DFT results

C₁₂H₈CuN₁₀ (P2₁/c)
functional: r2SCAN+rVV10
energy of formation: 0.16 eV per atom